crystal	space group	system	method	remark	result
MgO	Fm-3m	Mg vacancy	HSE06	shallow levels aren't counted	max. stable charge state 2 e; most negative stable charge state -2 e
triclinic C<sub>10</sub>H<sub>22</sub>O<sub>4</sub>SeSn<sub>2</sub>	P-1	-	r²SCAN+rVV10	-	layer height h from lowest to highest nucleus 5.07 Å; centre-to-centre layer separation in the crystal 5.11 Å; shortest interlayer contact distance d<sub>min</sub> 2.25 Å
Y3Zr3CuTe2	P-62m	(10-10) surface, ending in Y over Te	r²SCAN	-	specific surface energy 0.93 J/m^2
orthorhombic Rb<sub>2</sub>TeSe<sub>2</sub>	Cmc2<sub>1</sub>	(010) surface, Te termination above 2 Se, from the bulk band edges	r²SCAN+rVV10	-	IP 4.61 eV
trigonal Rb<sub>2</sub>TbYO<sub>4</sub>	P-3m1	Tb antisite on the Rb site	r²SCAN with HSE06 band edges	-	emission bandwidth at 300 K for hole capture by a center of charge +1 0.66 eV
Cd2Zn2TeSe3	C2	neutral Cd vacancy, Cd-rich	r²SCAN+rVV10	-	ΔE<sub>f</sub> 3.19 eV
cubic Sr<sub>3</sub>Ta<sub>4</sub>O<sub>12</sub>	Im-3	(310) surface, 2 O termination above 2 O and Sr<sub>2</sub>Ta<sub>2</sub>O<sub>2</sub>	r²SCAN	-	workfunction 3.08 eV
CuAu-ordered GaAlAs<sub>2</sub>	-	As antisite on the Ga site	HSE06	-	(2+/1+) CTL above the VBM 0.53 eV; (2+/1+) CTL below the CBM 1.31 eV; (1+/0) CTL above the VBM 0.92 eV; (1+/0) CTL below the CBM 0.92 eV
CdSnSbP	Cc	(001) surface, ending in half a plane of SbP over CdSn	r²SCAN+rVV10	-	mean surface excess energy per unit area 0.69 J/m^2; average tensile surface stress (τ<sub>11</sub> + τ<sub>22</sub>)/2 1.0 N/m
triclinic K<sub>2</sub>Au<sub>2</sub>SnS<sub>4</sub>	P-1	hole trapped by its own lattice distortion	r²SCAN+rVV10	no self-trapped carrier was found	stabilisation energy of the self-trapped state 0.00 eV
orthorhombic Sr<sub>3</sub>O<sub>2</sub>(AsO<sub>4</sub>)	Cmc2<sub>1</sub>	(010) surface, 2 O termination above O, As and 2 Sr, from the bulk band edges	HSE06	-	IP 6.29 eV
monoclinic BaSnSiSe<sub>4</sub>	P2<sub>1</sub>/m	(100) surface, 2 Se termination above Si, from the bulk band edges	r²SCAN+rVV10	-	IP 5.47 eV
Cu<sub>0.75</sub>Ag<sub>0.25</sub>AlTe<sub>2</sub>	I-42d	random substitutional alloy	r²SCAN+rVV10	-	formation energy from the elements -0.39 eV/atom
tetragonal YbMn<sub>4</sub>Al<sub>8</sub>	I4/mmm	-	r²SCAN	-	formation energy from the elements -0.34 eV/atom
orthorhombic Be<sub>2</sub>PN<sub>3</sub>	Cmc2<sub>1</sub>	Sc substitutional on Be	r²SCAN with HSE06 band edges	further charges may be stable	emission bandwidth at 300 K for hole capture by a center of charge -1 0.91 eV
triclinic SrZr(PO<sub>4</sub>)<sub>2</sub>	P-1	Nb substitutional on Zr	r²SCAN with HSE06 band edges	-	unpaired electron count at charge +1 0.00; unpaired electron count at charge 0 1; unpaired electron count at charge -1 2
tetragonal ErTiSi	P4/nmm	(101) surface, a half layer of Si termination above Ti	r²SCAN	-	outward relaxation of surface Si atoms relative to the slab center -0.18 Å
tetragonal TiTaGe<sub>2</sub>Sb<sub>2</sub>	P4mm	(101) surface, a half layer of Sb termination above Sb	r²SCAN	-	workfunction 4.64 eV
tetragonal RhPt<sub>4</sub>	I4/m	(121) surface, RhPt<sub>4</sub> termination above RhPt<sub>4</sub>	r²SCAN	-	magnetization integrated within the sphere around each topmost Pt atom 0.31 Bohr magnetons; magnetization integrated within the sphere around each topmost Rh atom 1.03 Bohr magnetons
hexagonal Zr<sub>6</sub>CoGa<sub>2</sub>	P-62m	isolated Si solute atom	r²SCAN	it replaces Ga; with a chemical potential of -1.59 eV for the replaced atom	enthalpy of solution from the pure element -2.19 eV
SnO	Pmn21	N on O's site	r²SCAN+rVV10 with HSE06 band edges	-	unpaired electron count at charge 0 1; unpaired electron count at charge -1 0.00
monoclinic Cd<sub>2</sub>Sn<sub>2</sub>AsP<sub>3</sub>	C2	vacancy on the As sublattice	r²SCAN+rVV10 with HSE06 band edges	further charges may be stable	emission bandwidth at 300 K for hole capture by a center of charge -1 0.20 eV
orthorhombic PtSnTe	Pca2<sub>1</sub>	(100) surface, SnTe termination above 2 Pt	r²SCAN	-	specific surface energy 0.86 J/m^2
monoclinic Na<sub>3</sub>GaB<sub>4</sub>O<sub>9</sub>	P2<sub>1</sub>/m	(001) surface, GaO termination above 2 O, from the bulk band edges	HSE06	-	EA 1.30 eV